First-principles data

At the r2SCAN+rVV10 level, the etch step CH2F2(g) → CH2F (on 1 O) + F (on 2 In) (CH2F2 breaking its C-F bond) on bare bixbyite In2O3(111) (1.78 nm² cell) shows a slab HOMO energy vs. vacuum before the reaction step of -6.52 eV, a lowest unoccupied orbital energy of the initial slab on the absolute vacuum scale of -5.13 eV and an outward dipole moment of the cell at the TS relative to the unreacted surface of 0.35 e Å.
At the r2SCAN+rVV10 level, the etch step (*Ge)2GeBr2 → the surface without it + GeBr2(g) (GeBr2 leaving; once the site has reacted with 1 Br2) on germanium (100) surface in the 2×1 reconstruction with one bromine atom at each end of every dimer (1.28 nm² surface cell) (remark: includes the strain of a crowded layer; its k-points omit Γ, so the gap may be too wide; one ligand starts as a bridge to another atom) shows a slab HOMO energy vs. vacuum before the reaction step of -5.96 eV and a lowest unoccupied orbital energy of the initial slab on the absolute vacuum scale of -4.90 eV.